DD-RSH-CAM gives W at the C position in zinc-blende carborundum a minimum W–C interatomic distance in charge state +4 of 2.06 Å, a displacement of W from the lattice site in charge state +4 of 1.44 Å, a minimum W–Si interatomic distance in charge state +2 of 2.27 Å, a displacement of W from the lattice site in charge state +2 of 0.95 Å, a minimum W–Si interatomic distance in charge state +1 of 2.25 Å and a displacement of W from the lattice site in charge state +1 of 1.00 Å. r2SCAN meta-GGA predicts that an interstitial W atom in tetraboron carbide (B₄C) [Cm] has a minimum W–C interatomic distance in charge state +2 of 1.93 Å, a minimum W–B interatomic distance in charge state +1 of 1.98 Å, a minimum W–B interatomic distance in charge state 0 of 1.95 Å, a minimum W–B interatomic distance in charge state -1 of 1.97 Å, a minimum W–B interatomic distance in charge state -2 of 2.01 Å and a minimum W–B interatomic distance in charge state -3 of 2.00 Å.